According to HSE, Nb on W's site in free-standing monolayer WSe2 (2H) under 2% biaxial compression (remark: depends on the cell's size; not checked against measurements) has a formation energy when neutral (from bcc Nb and bcc W) of -0.73 eV. According to rev-vdW-DF2, Bi_W in free-standing monolayer 2H-WS2 (remark: a lower bound, as the guest's own compounds aren't counted; not checked against measurements) has a formation energy when neutral (W-rich, with Bi from solid Bi) of 6.22 eV and a formation energy when neutral (S-rich, with Bi from solid Bi) of 3.73 eV. At the r2SCAN+rVV10 level, Zn_BV_N in an unsupported honeycomb BN monolayer (h-BN) (remark: a lower bound, as the guest's own compounds aren't counted; not checked against measurements) shows a formation energy when neutral (B-rich, with Zn from hcp Zn) of 5.39 eV and a formation energy when neutral (N-rich, with Zn from hcp Zn) of 5.39 eV. According to rev-vdW-DF2, the Ti adatom defect in free-standing monolayer GaS (remark: not checked against measurements) has a formation energy when neutral (from hcp Ti) of 1.93 eV. At the HSE level, O2 substituting for Se in freestanding monolayer 2H-MoSe2 (remark: a lower bound, as the guest's own compounds aren't counted; not checked against measurements) shows a formation energy when neutral (Mo-rich, with O from O2 gas) of -1.66 eV and a formation energy when neutral (Se-rich, with O from O2 gas) of -0.50 eV. At the r2SCAN+rVV10 level, the Si-on-N defect at an inner N position in a single layer of WSi2N4 in vacuum (remark: the same atoms are lower as another defect; not checked against measurements) shows a formation energy when neutral (from diamond-structure Si and N2 gas) of 7.58 eV. At the HSE level, S_i (within the layer) in free-standing monolayer WSSe (Janus 2H) (remark: the same atoms are lower as another defect; not checked against measurements) shows a formation energy when neutral (from α-S) of 5.52 eV. At the r2SCAN+rVV10 level, tantalum occupying one molybdenum site in a single layer of 2H-MoS2 in vacuum with both in-plane lattice constants expanded by 4% (remark: a lower bound, as the guest's own compounds aren't counted; not checked against measurements) shows a formation energy when neutral (Mo-rich, with Ta from bcc Ta) of -1.00 eV and a formation energy when neutral (S-rich, with Ta from bcc Ta) of -3.63 eV.